Computed values

At the GGA-PBEsol level, the Pb_Ru defect in pyrochlore Lu2Ru2O7 (site fraction 1/8) (remark: doubtful) shows a substitution energy of 0.6 eV.
At the GGA-PBEsol level, the (010) surface plane of CdSnZnO3 in P21/m, #11 (thickness t = 8.8 Å) shows an electron affinity of 4.4 eV.
At the r2SCAN-L level, UCo5Si3 in P4/mmm, #123 shows a density of states within about 0.4 eV of the Fermi level of 0.837 states/eV per atom, a spin polarisation near the Fermi level of 25.21 % and a largest spin moment on one atom of 1.964 μB.
According to r2SCAN meta-GGA, the Co_Ru defect in TaRuNi4 in F-43m, #216 (site fraction 1/4) has a density of states within about 0.4 eV of the Fermi level of 0.984 states/eV per atom, a spin polarisation near the Fermi level of -18.29 %, a net spin moment of the cell of 7.073 μB and a largest spin moment on one atom of 1.835 μB.
At the PET-OMAD-S (machine-learned potential) level, the neutral Va_In defect (site 1 of 5) in Mg3AgIn12 in P4/mmm, #123 (32-atom cell, chemical potentials of the pure elements) shows a formation energy of 0.4 eV.
According to HSE06 hybrid DFT, a (11-20) film of MgCu2Se2 (about 8 Å thick (on the ordered crystal's own axes), with Te for the outermost Se) has an ionization potential of 4.9 eV.
In experiments on undoped TlSbSe2 (monoclinic, P21), the band gap is 0.82 eV (single crystal). At the GGA-PBEsol level, the neutral Sb_Se defect (site 1 of 4) in TlSbSe2 in P1, #1 (32-atom simulation cell) shows a calculated widest gap near the Fermi level of 0.229 eV and a calculated gap between filled and empty levels of 0.000 eV.
According to r2SCAN meta-GGA, the neutral H_i defect in CoPtNi6 in P-6m2, #187 (24-atom cell, chemical potentials of the pure elements) has a formation energy of 0.1 eV.